Calculated properties

PBEsol on r²SCAN geometries run on Rh (Fm-3m, cubic), Cd on Rh's site at the intrinsic stacking fault on (111) (remark: not checked against measurements) finished: segregation energy (on the site nearest the fault plane, negative if bound) = -0.130 eV
CCSD(T)//ωB97X-D3(BJ) run on gas-phase dissociation GeH3(SMe) → GeH2(SMe) + H (remark: not checked against measurements) finished: bond dissociation energy at 0 K = 3.46 eV
r²SCAN-D4//ωB97X-D3(BJ) run on gas-phase ion-pair formation e⁻ + ZnCl(dmp) → ZnCl⁻ + dmp⁺ (rearranged) + e⁻, dmp: 3-dimethylaminopropyl (remark: not checked against measurements) finished: thermochemical threshold energy at 0 K = 6.47 eV
r²SCAN+rVV10 run on TiN (100), bare, tetrakis(dimethylamido)molybdenum adsorbed on a full inhibitor layer of aniline (bound by aniline → C6H6N* + ½ H2; 4.5 per nm²), supercell area of 1.78 nm² (remark: not checked against measurements; its electronic state is in doubt) finished: molecular adsorption energy (negative if bound) = -0.66 eV